Q: What does HSE06 hybrid DFT give for a (100) film of IrLa₃ (~11 Å thick)?
A: The calculated bandgap is 0.0 eV.

Q: What does r2SCAN+rVV10 give for Cs2RbMnO4 (space group Imm2)?
A: The largest local magnetic moment (spin contribution) is 1.540 μB.

Q: What does EAM (force field) give for Co₃Ni₂Pt (space group I4₁/amd)?
A: The isotropic shear modulus μ (Hill approximation) is 62.87 GPa, the Hill Young's modulus EH is 169.8 GPa, the c11 is 237.1 GPa, the c12 is 167.1 GPa, the c13 is 168.4 GPa and the c33 is 223.2 GPa.

Q: What does HSE06+D3(BJ) give for a Sb atom occupying a W lattice site (Sb_{W}) (site 3 of 3) in S₄Se₄TaW₃ (space group Pm) (substituted fraction x = 1/6)?
A: The average DOS within approximately ±0.4 eV of the Fermi level is 0.275 states/eV per atom.

Q: What does DFT (PBEsol) give for a neutral Cl vacancy (V_{Cl}) in ClEu₂H₃ (space group P3̄m1) (supercell of 24 atoms)?
A: The average outward relaxation of the first-neighbor shell around the defect is -0.010 Å and the maximum host-atom displacement Δr_max is 0.035 Å.

Task: estimate the r2SCAN meta-GGA result for a Rh atom occupying a Co lattice site (Rh_{Co}) in B₂CoO₆Tl (space group R3̄) (substituted fraction x = 1/4).
Answer: substitution energy 0.9 eV

Q: What does vdW-DF-C09 give for Mg3ZnGe2O8 (space group R-3m)?
A: The formation energy per atom is -2.3 eV/atom.

Q: What does r2SCAN0 give for CdMg₄Se₁₆Zn₁₁ (space group I4̄m2)?
A: The calculated largest Eg near the Fermi energy is 3.534 eV and the calculated gap between the highest occupied and lowest unoccupied levels is 3.534 eV.

Q: What does r2SCAN meta-GGA give for AgCu7 (space group I4/mmm)?
A: The formation energy per atom is 0.1 eV/atom.

Task: estimate the MS1 result for a Te atom occupying a S lattice site (Te_{S}) (site 3 of 4) in In₅S₇ (space group C2/m) (substituted fraction x = 1/21).
Answer: average DOS within approximately ±0.4 eV of the Fermi level 0.149 states/eV per atom

Task: estimate the r2SCAN meta-GGA result for CoNiW (space group C2).
Answer: cell parameter a 4.422 Å, cell length b 7.702 Å, lattice parameter c 2.631 Å, volumetric mass density 13.89 g/cm3, average distance from each atom to its closest neighbor 2.533 Å and avg. distance from Ni to its 12 NNs 2.571 Å

Q: What does DFT-LDA give for NiSi₅Zr₆ (space group C2/m) (closely spaced dopants) (remark: doubtful: it includes the strain energy of another functional's geometry)?
A: The pair association energy (negative favors association) is 0.878 eV.